First-principles data

Crystal	Space group	Theory	Remark	Energy of mixing from MgZnO2 and CdZnO2 in the Pmmm structure [meV/atom]
Cd₂MgO₆Zn₃	Pmmm, #47	MACE-MPA-0 (machine-learned potential)	doubtful: the cell and its end members may not have kept one structure	51.93